Simulation summary

formula  case  method  remark  result
β-Si<sub>3</sub>N<sub>4</sub>(0001) termination carrying 6.0 NH<sub>2</sub> + 6.0 NH per nm²  surface N atom (bonded to 3 H and Si; donating an H bond to Br, donating an H bond to N; level with the adsorbate-free surface's top heavy atom) beside reacted HBr (split into Br (with no bond to the surface) and H (on N)), coverage 0.67 per nm²  r2SCAN ΔSCF on r2SCAN+rVV10 geometries  its lab check passed, but had no case like this; other products may be lower  N 1s XPS binding energy referred to the vacuum level of the surface before adsorption and calibrated to a single measured peak 403.96 eV; N 1s relative binding energy (substrate line set to zero) 3.54 eV; N 1s core-level shift excluding final-state screening, relative to the same line of the substrate 2.64 eV; final-state contribution to the N 1s core-level shift relative to the substrate peak 0.90 eV
OH-terminated α-cristobalite SiO<sub>2</sub>(101) bearing 4.9 single Si–OH groups per square nanometer  N atom (in C12H33N4Ti; bonded to 2 C and Ti; N-C 1.45 to 1.46 Å, N-Ti 1.90 Å; one of 2 alike) of reacted Ti(NEtMe)4 (turned into C12H33N4Ti (with H from the slab, on O)), coverage 0.61 per nm²  PBEsol ΔSCF on r2SCAN+rVV10 geometries  its lab check passed, but had no case like this; other products may be lower  N 1s XPS binding energy referred to the vacuum level of the surface before adsorption and calibrated to a single measured peak 403.07 eV